First-principles data

| Formula | Case | Functional | Remark | Result |
|---|---|---|---|---|
| amorphous InGaZnO4 of low density (5.24 g/cm³) | O vacancy (charge +1; the missing O was bonded to 1 Ga and 2 Zn; nearest metals Ga at 1.5 Å, Zn at 1.8 Å, Zn at 2.1 Å, Zn at 3.4 Å and Ga at 3.6 Å) | HSE06 | not checked against measurements; a learned potential made the glass | energy relative to the mean of the two neighbouring charge states (positive if this form is never stable) 0.35 eV |
| amorphous SiO2 with 4.1 OH per nm² | reaction O-H* + MoCl5 → O-MoCl4* + HCl at a full inhibitor layer of pinacolborane (bound by HBpin + H* → BC6H12O2* + H2; 2.8 per nm²), less one molecule per cell,, 1.45 nm² cell, gas at 10 Pa | transition-state theory on r2SCAN+rVV10 | not checked against measurements; one patch of a glass that a learned potential made; the slab has a lower form; with estimated vibrations | log10 of the rate constant of desorption of the gaseous product in s⁻¹ (400 °C) 12.0; log10 of the reaction probability per collision (400 °C) -6.8 |